Computed values

Formula, Symmetry, Method, Fermi-level DOS projected onto Sn 5s orbitals (per eV per Sn atom), Fermi-level DOS projected onto Sn 5p orbitals (per eV per Sn atom), Fermi-level DOS projected onto As 4s orbitals (per eV per As atom), Fermi-level DOS projected onto As 4p orbitals (per eV per As atom), Fermi-level DOS projected onto Te 5s orbitals (per eV per Te atom), Fermi-level DOS projected onto Te 5p orbitals (per eV per Te atom)
Sn3AsTe2, "C2/c, monoclinic", r2SCAN+rVV10, 0.20, 0.20, 0.038, 0.55, 0.019, 0.45